Computed values

Within r²SCAN, Ba2Cl2O2Zn (space group No. 139) is found to have an E_form of -2.55 eV per atom.

Pt11Zn5 (space group No. 10) was studied in r²SCAN, where its E_form equals -0.40 eV per atom.

Cu3Au-type InLa3 was studied in r²SCAN, where its E_form equals -0.39 eV per atom.

Within r²SCAN, AuGaPdZn (space group No. 129) is found to have an E_form of -0.34 eV per atom.

Within r²SCAN, Al13Hf2Ti5 (space group No. 47) is found to have an E_form of -0.46 eV per atom.

Within HSE06+D3, CdAl2Se4 (space group I-42m) is found to have an E_form of -0.90 eV per atom.

Within r²SCAN, ordered FeAs0.5P0.5 (space group No. 11) is found to have an E_form of -0.25 eV per atom.

potassium scandium double molybdate (KScMo2O8) (space group No. 164) was studied in r²SCAN, where its E_form equals -2.59 eV per atom.

Na2S3Sn (space group No. 12) was studied in r2SCAN+rVV10, where its E_form equals -1.05 eV per atom.

Within r²SCAN, stishovite (SiO2) (space group P42/mnm) is found to have an E_form of -2.88 eV per atom. In the lab, it shows a formation enthalpy of -874.4 kJ/mol (stishovite, 298 K).

KSiH3 (space group R3m) was studied in r²SCAN, where its E_form equals -0.16 eV per atom.

yttrium oxytelluride (Y2O2Te) (space group No. 139) was studied in r2SCAN+rVV10, where its E_form equals -3.30 eV per atom.

Within r2SCAN+rVV10, BaO4SnSr (space group No. 107) is found to have an E_form of -2.69 eV per atom.

Ca2ClF13P2 (space group No. 2) was studied in HSE06, where its E_form equals -3.07 eV per atom.

DyLiSe2 (space group No. 166) was studied in r²SCAN, where its E_form equals -1.96 eV per atom.

Within r²SCAN, Cs4Sb2O5 (space group Cm) is found to have an E_form of -1.64 eV per atom.

ordered Cs0.5Li0.5H (space group No. 227) was studied in r²SCAN, where its E_form equals -0.33 eV per atom.

Within GGA-PBE, KLiIr4Si4 (space group P4/mmm) is found to have an E_form of -0.58 eV per atom.

MoP2 (space group Cmc21) was studied in r²SCAN, where its E_form equals -0.56 eV per atom.

Within r²SCAN, AuIr3Rh6 (space group No. 123) is found to have an E_form of 0.02 eV per atom.

InS2Ta (space group No. 187) was studied in r²SCAN, where its E_form equals -1.01 eV per atom.

Within r²SCAN, Pd2PtSc3Sm3 (space group No. 189) is found to have an E_form of -0.73 eV per atom.

Hf10N13 (space group No. 12) was studied in r²SCAN, where its E_form equals -1.81 eV per atom.

Within r²SCAN, monoclinic Y2O3 (space group C2/m) is found to have an E_form of -3.84 eV per atom. In experiments on Y2O3 (cubic, Ia-3), the formation enthalpy is -455.4 kcal/mol (298 K).